[HSE06] PbC10N2H8Br2 in C2/m: electronic contribution to the dielectric constant = 3.36, n = 1.83, refractive index anisotropy (Δn) = 0.224, sub-gap reflectivity R = 0.086, electronic polarisability = 32.3 Å³ per formula unit
[HSE06] AgHfSi2O7 in C2: electronic contribution to the dielectric constant = 4.00, n = 2.00, refractive index anisotropy (Δn) = 0.270, sub-gap reflectivity R = 0.111, electronic polarisability = 16.0 Å³ per formula unit
[r2SCAN] post-perovskite CaPtO3: electronic contribution to the dielectric constant = 6.39, vibrational part of the static dielectric constant = 5.89, n = 2.53, refractive index anisotropy (Δn) = 0.478, sub-gap reflectivity R = 0.188, electronic polarisability = 8.76 Å³ per formula unit
[HSE06] Eu3GaO6 in Cmc2_1: electronic contribution to the dielectric constant = 3.92, n = 1.98, refractive index anisotropy (Δn) = 0.033, sub-gap reflectivity R = 0.108, electronic polarisability = 16.6 Å³ per formula unit
[HSE06] RbNdS2 in R-3m: electronic contribution to the dielectric constant = 4.38, n = 2.09, refractive index anisotropy (Δn) = 0.222, sub-gap reflectivity R = 0.125, electronic polarisability = 14.7 Å³ per formula unit
[r2SCAN] LaCrO4(OH) in P21/c: electronic contribution to the dielectric constant = 3.88, vibrational part of the static dielectric constant = 8.65, n = 1.97, refractive index anisotropy (Δn) = 0.031, sub-gap reflectivity R = 0.107, electronic polarisability = 12.3 Å³ per formula unit
[r2SCAN] Hf3TiO8 in I-42m: electronic contribution to the dielectric constant = 5.00, vibrational part of the static dielectric constant = 37.9, n = 2.24, refractive index anisotropy (Δn) = 0.130, sub-gap reflectivity R = 0.146, electronic polarisability = 17.8 Å³ per formula unit
[r²SCAN and r²SCAN+rVV10] Ba6Te2Se3S in C2/m: electronic contribution to the dielectric constant = 4.97, vibrational part of the static dielectric constant = 7.73, n = 2.23, refractive index anisotropy (Δn) = 0.005, sub-gap reflectivity R = 0.145, electronic polarisability = 61.7 Å³ per formula unit
[r²SCAN and r²SCAN+rVV10] Ge2Se3S in Cm: electronic contribution to the dielectric constant = 5.40, vibrational part of the static dielectric constant = 1.60, n = 2.32, refractive index anisotropy (Δn) = 0.582, sub-gap reflectivity R = 0.159, electronic polarisability = 24.1 Å³ per formula unit
[HSE06] CaAg2ZrF8 in I-4: electronic contribution to the dielectric constant = 2.49, n = 1.58, refractive index anisotropy (Δn) = 0.020, sub-gap reflectivity R = 0.050, electronic polarisability = 13.3 Å³ per formula unit
[r2SCAN] Ag3SbS3 in P2_1/c: electronic contribution to the dielectric constant = 8.27, vibrational part of the static dielectric constant = 6.29, n = 2.88, refractive index anisotropy (Δn) = 0.063, sub-gap reflectivity R = 0.234, electronic polarisability = 26.3 Å³ per formula unit [experiment: Ag3SbS3 (pyrargyrite, R3c): refractive index 3.1 (at 589 nm), size of the birefringence 0.203 (at 589 nm)]
[r2SCAN] CaZrGe2O7 in C2: electronic contribution to the dielectric constant = 3.42, vibrational part of the static dielectric constant = 11.6, n = 1.85, refractive index anisotropy (Δn) = 0.033, sub-gap reflectivity R = 0.089, electronic polarisability = 15.7 Å³ per formula unit